First-principles data

With hybrid DFT (HSE06), we obtain for URhSn<sub>5</sub> (P4/mmm) a density of states within about 0.2 eV of the Fermi level of 0.553 states/eV per atom, a spin polarisation near the Fermi level of 13.60 % and a largest spin moment on one atom of 2.439 μB.
Calculations on CuAl<sub>8</sub> (I4/mmm) (+1% (001) biaxial strain) with DFT (r2SCAN) yield a density of states within about 0.2 eV of the Fermi level of 0.310 states/eV per atom, an energy relative to the unstrained cell of 2.128 meV/atom and a mean in-plane stress, positive in tension of 2.141 GPa.
With AM05, we obtain for Hf<sub>6</sub>GaN (R-3) a density of states within about 0.2 eV of the Fermi level of 0.775 states/eV per atom.
With LAK, we obtain for Hf<sub>2</sub>Al<sub>2</sub>C<sub>3</sub> (C2/m) a density of states within about 0.2 eV of the Fermi level of 0.230 states/eV per atom.
With MVS, we obtain for MnS2 (P-3m1) a density of states within about 0.2 eV of the Fermi level of 0.192 states/eV per atom, a mean Fermi velocity of 3.448 10⁵ m/s, a spin polarisation near the Fermi level of 91.35 % and a largest spin moment on one atom of 3.330 μB. Experiment gives MnS2 (pyrite, Pa-3) an ordered moment of 5 μB (for Mn).
With rMGGAC, we obtain for Rh<sub>4</sub>Co<sub>2</sub>In<sub>2</sub>BC (I4/mmm) a density of states within about 0.2 eV of the Fermi level of 0.452 states/eV per atom, a spin polarisation near the Fermi level of -28.32 % and a largest spin moment on one atom of 1.571 μB.
With MS-PBEl, we obtain for Ti<sub>4</sub>FeRh (P4/mmm) (-1.5% strain along [110], no Poisson relaxation) a density of states within about 0.2 eV of the Fermi level of 0.760 states/eV per atom, an energy relative to the unstrained cell of 3.824 meV/atom and a uniaxial stress, positive in tension of -4.181 GPa.
Calculations on B27-TiB (-1.2% (010) biaxial strain) with rVV10 yield a density of states within about 0.2 eV of the Fermi level of 0.504 states/eV per atom, an energy relative to the unstrained cell of 4.980 meV/atom and a mean in-plane stress, positive in tension of -6.357 GPa.
With DFT (r2SCAN), we obtain for W<sub>2</sub>Ge<sub>3</sub> (C2/m) a density of states within about 0.2 eV of the Fermi level of 0.384 states/eV per atom.
Calculations on TaNb<sub>4</sub>Mo<sub>5</sub> (P4/mmm) with DFT (LDA) (remark: doubtful) yield a density of states within about 0.2 eV of the Fermi level of 0.675 states/eV per atom.
Calculations on NbGeO<sub>4</sub> (I-4) with DFT (r2SCAN) yield a density of states within about 0.2 eV of the Fermi level of 0.491 states/eV per atom, a shear modulus (Hill average) of 5.14 GPa, a Young's modulus (Hill average) of 13.53 GPa, an elastic constant C11 of 16.86 GPa, an elastic constant C12 of 4.32 GPa and an elastic constant C13 of 11.71 GPa.
With hybrid DFT (HSE06), we obtain for Rh<sub>5</sub>Zn<sub>4</sub>Al (P4/mmm) a density of states within about 0.2 eV of the Fermi level of 0.300 states/eV per atom.
Calculations on Ti<sub>2</sub>SnN (P6<sub>3</sub>/mmc) (-2% (0001) biaxial strain) with N12 yield a density of states within about 0.2 eV of the Fermi level of 0.718 states/eV per atom, an energy relative to the unstrained cell of 6.268 meV/atom and a mean in-plane stress, positive in tension of -2.499 GPa.
Calculations on HfCrAu<sub>6</sub> (P4/mmm) with DFT (r2SCAN) (remark: not the ground state) yield a density of states within about 0.2 eV of the Fermi level of 0.547 states/eV per atom, a spin polarisation near the Fermi level of 0.97 % and a largest spin moment on one atom of 4.066 μB.
With vdW-DF-cx, we obtain for Pd<sub>7</sub>Al<sub>3</sub> (C2/m) ((010) plane strained biaxially by -2.4%, remaining dimensions unchanged) a density of states within about 0.2 eV of the Fermi level of 0.289 states/eV per atom.
With DFT-PBEsol, we obtain for TaPdNi<sub>2</sub> (P4/mmm) a density of states within about 0.2 eV of the Fermi level of 1.254 states/eV per atom and a mean Fermi velocity of 1.975 10⁵ m/s.